Computed values

[PBEsol] intermetallic Ba2PtPdGa6 [R-3m], (11-20) facet, 6.5 Å thick layer: surface energy = 0.87 J/m2
[r2SCAN] FeCoHfSi2 [I-4m2], Ga substituting for Co, 1 in 5: substitution energy = 1.99 eV
[r2SCAN] Y5P4Sb [R-3m], (11-20) surface, 6.0 Å film: surface energy = 1.55 J/m2
[r2SCAN] indium(I) selenide [P63/mmc], (0001) facet, 11.3 Å thick layer: surface energy = 0.20 J/m2
[TASK] intermetallic Ni6Ga8Al [R-3], (10-11) facet, 11.1 Å thick layer: work function = 4.41 eV
[r2SCAN+SOC] titanium iridium silicide (TiIrSi) [Pnma], substitutional Sc impurity at the Ti site, site fraction 1/8: density of states within about 0.4 eV of the Fermi level = 0.573 states/eV per atom
[HSE06] La1 O6 Ru1 Sb1 [P312], (11-20) facet, 10.5 Å thick layer: largest spin moment on one atom = 1.232 μB
[PET-OMat-S (machine-learned potential)] Ni5Zn2As [I4/mmm]: lowest optical phonon at the zone centre (negative if imaginary) = 119.8 cm⁻¹
[HSE06] Ta2VC2 [R-3m], (11-20) surface, 6.1 Å film: density of states within about 0.2 eV of the Fermi level = 0.454 states/eV per atom
[MGGAC] AuBiO2, (001) film, about 12 Å thick (on the ordered crystal's own axes), with Sb for the outermost Bi: ionization energy = 5.53 eV
[r2SCAN] intermetallic Mg2LaZn2Sn2 [R-3m], (11-20) facet, 4.7 Å thick layer: work function = 3.71 eV
[r2SCAN] vanadium palladium nickel germanide (VPd2NiGe2) [P21/m]: volume = 14.1 Å³/atom
[HSE06] palladium sulfide (Pd3S) [Cmcm], (100) facet, 14.6 Å thick layer (remark: doubtful: it includes the strain energy of another functional's geometry): surface energy = 1.18 J/m2
[r2SCAN] intermetallic Y4ScAg5 [P4/mmm], (110) facet, 9.9 Å thick layer: work function = 3.34 eV
[r2SCAN+D3(BJ)] phosphorus [Amm2], neutral single vacancy (site 4 of 4), 24-atom simulation cell: mean outward shift of the defect site's first shell of neighbours = -0.153 Å, largest shift of a host atom = 0.801 Å
[BEEF-vdW] tantalum niobium vanadium nitride (Ta2NbV2N5) [P3m1], neutral vanadium antisite on the Ta site (site 1 of 2), 40-atom cell, μ_i = μ_i(pure element) (remark: doubtful: it includes the strain energy of another functional's geometry): formation energy = -0.17 eV